According to optB88-vdW//rev-vdW-DF2, the splitting of adsorbed MoF5 into adsorbed MoF4 and one fluorine adatom on the silicon-terminated (10-11) plane of hexagonal MoSi2 (remark: this method puts whole depositions too far uphill; the surface itself rearranges) has a reaction energy (each species adsorbed separately) of -0.57 eV.